| Compound | Space group | System | Theory | Result |
|---|---|---|---|---|
| Ir6NbTi5 | #71 | - | HISS | DOS within ~0.4 eV of E_F 0.332 states/eV per atom |
| V4GeSiN2 | P-6m2 | (11-20) surface, 7.3 Å film | PET-OMat-S (machine-learned potential) | surface energy 1.91 J m⁻² |